{"compound": "CaPb2O2Br2", "space_group": "C2/m", "system": "(010) surface", "method": "r2SCAN+rVV10", "remark": "about 1.3 eV more on a face of like energy", "ionisation potential from a semi-local functional [eV]": 5.30, "semilocal EA [eV]": 2.55}
{"compound": "TmAgW2O8", "space_group": "P2/c", "system": "(100) surface", "method": "r²SCAN", "remark": "4f levels left out", "ionisation potential from a semi-local functional [eV]": 5.79, "semilocal EA [eV]": 3.53}
{"compound": "alpha-GaLiO2", "system": "(10-14) slab", "method": "r2SCAN+D3", "ionisation potential from a semi-local functional [eV]": 6.44, "semilocal EA [eV]": 1.45}
{"compound": "NdRbTe4", "space_group": "P4/nbm", "system": "(0 0 1) slab, atoms: as cut", "method": "r2SCAN+rVV10", "remark": "4f levels left out", "ionisation potential from a semi-local functional [eV]": 0.91, "semilocal EA [eV]": 0.47}
{"compound": "CuTaO3", "space_group": "C2/m", "system": "(110) surface", "method": "r2SCAN+rVV10", "ionisation potential from a semi-local functional [eV]": 6.01, "semilocal EA [eV]": 4.20}
{"compound": "CaLi2O2", "space_group": "P-3m1", "system": "(10-11) slab", "method": "r²SCAN", "remark": "about 0.3 eV less on a face of like energy", "ionisation potential from a semi-local functional [eV]": 4.30}
{"compound": "beta-As2Te3", "system": "(0001) slab, against: water", "method": "r2SCAN+rVV10", "ionisation potential from a semi-local functional [eV]": 4.81, "semilocal EA [eV]": 4.49}
{"compound": "CrMn2SbO6", "space_group": "R3", "system": "(11-20) slab", "method": "r2SCAN+U+rVV10", "remark": "from the mean of two faces 0.4 eV apart", "ionisation potential from a semi-local functional [eV]": 6.11, "semilocal EA [eV]": 3.96}
{"compound": "Zn4TeSe3", "space_group": "I-42m", "system": "(110) surface, against: ZnTe", "method": "r2SCAN+rVV10", "ionisation potential from a semi-local functional [eV]": 5.78, "semilocal EA [eV]": 4.04}
{"compound": "Hf3SnO8", "space_group": "P1", "system": "(1-10) surface, against: InP", "method": "r²SCAN", "remark": "from the mean of two faces 0.4 eV apart; a learned potential puts a cut that couldn't be used 0.28 J/m² lower", "ionisation potential from a semi-local functional [eV]": 6.47, "semilocal EA [eV]": 2.21}
{"compound": "InBi3O6", "space_group": "Ia-3", "system": "(1 0 0) slab", "method": "r2SCAN+rVV10", "ionisation potential from a semi-local functional [eV]": 4.21, "semilocal EA [eV]": 1.59}
{"compound": "UNa2Te2O10", "space_group": "C2/m", "system": "(1 1 0) slab", "method": "r2SCAN+rVV10", "ionisation potential from a semi-local functional [eV]": 7.35, "semilocal EA [eV]": 4.85}
{"compound": "Sc2Sr3O6", "space_group": "R-3c", "system": "(10-14) slab", "method": "r2SCAN+rVV10", "remark": "about 1.2 eV more on a face of like energy", "ionisation potential from a semi-local functional [eV]": 4.13, "semilocal EA [eV]": 0.10}
{"compound": "ScGeTe3", "space_group": "R-3", "system": "(11-20) slab, atoms: as cut", "method": "r2SCAN+rVV10", "ionisation potential from a semi-local functional [eV]": 5.77, "semilocal EA [eV]": 5.07}
{"compound": "Au2SrF8", "space_group": "I422", "system": "(1 0 1) slab", "method": "r²SCAN", "ionisation potential from a semi-local functional [eV]": 9.19, "semilocal EA [eV]": 6.45}
{"compound": "Ba3CaZr4O12", "space_group": "I4mm", "system": "(310) surface", "method": "r2SCAN+rVV10", "ionisation potential from a semi-local functional [eV]": 5.36, "semilocal EA [eV]": 1.58}
{"compound": "ScCu3Se3", "space_group": "R-3", "system": "(0001) slab, atoms: as cut", "method": "r2SCAN+rVV10", "ionisation potential from a semi-local functional [eV]": 3.71, "semilocal EA [eV]": 2.71}
{"compound": "clinopyroxene MgCaSi2O6", "system": "(0 1 0) slab", "method": "r²SCAN", "ionisation potential from a semi-local functional [eV]": 7.65, "semilocal EA [eV]": 1.70}
{"compound": "ScAg3Cl6", "space_group": "R-3", "system": "(0001) slab, atoms: as cut", "method": "r2SCAN+rVV10", "ionisation potential from a semi-local functional [eV]": 4.99, "semilocal EA [eV]": 1.93}
{"compound": "BiErO3", "space_group": "Ibca", "system": "(0 0 1) slab, against: water", "method": "r2SCAN+rVV10", "remark": "about 0.9 eV more on a face of like energy; a learned potential puts a cut that couldn't be used 0.12 J/m² lower; 4f levels left out", "ionisation potential from a semi-local functional [eV]": 3.88, "semilocal EA [eV]": 1.30}
{"compound": "orthorhombic InLiSe2", "system": "(0 1 0) slab, atoms: as cut", "method": "r²SCAN", "ionisation potential from a semi-local functional [eV]": 5.65, "semilocal EA [eV]": 3.46}
{"compound": "W2BiAgO8", "space_group": "C2/m", "system": "(0 1 0) slab", "method": "r2SCAN+rVV10", "ionisation potential from a semi-local functional [eV]": 5.72, "semilocal EA [eV]": 2.81}
{"compound": "GaCdCuS3", "space_group": "C2221", "system": "(1 3 0) slab", "method": "r2SCAN+rVV10", "ionisation potential from a semi-local functional [eV]": 5.32, "semilocal EA [eV]": 4.22}
{"compound": "Zn3CdTe4", "space_group": "P-43m", "system": "(1 1 0) slab, atoms: as cut", "method": "r2SCAN+rVV10", "ionisation potential from a semi-local functional [eV]": 5.12, "semilocal EA [eV]": 3.55}